Simulation summary

GAM run on Ge6SnSe8, Sn_Se⁰ center (next to 2 Ge and 1 Sn) in a sheet, 30-site supercell finished: electron affinity (EA) = 4.3 eV
LDA run on ScTi4Ir5(110) surface (space group No. 123), film thickness 8.3 Å (remark: doubtful) finished: density of states within about 0.2 eV of the Fermi energy = 0.760 states/eV per atom